Calculated properties

Crystal  Symmetry  System  Theory  Remark  Result
HfSn<sub>3</sub>O<sub>8</sub>  C2/m, monoclinic  biaxially strained by +0.8% in the (001) plane  DFT (PBEsol)  -  hole mass (harmonic mean over directions) 1.548 m_e; energy relative to the unstrained cell 1.146 meV/atom; mean in-plane stress, positive in tension 2.036 GPa
LaScAl<sub>2</sub>O<sub>6</sub>  Imm2, orthorhombic  -  DFT (PBEsol)  -  hole mass (harmonic mean over directions) 1.099 m_e
MgHgZnTe3  Imm2  -  DFT (PBEsol)  -  hole mass (harmonic mean over directions) 0.172 m_e
ZrSi5N8  I-4  -  RPBE  doubtful  hole mass (harmonic mean over directions) 1.601 m_e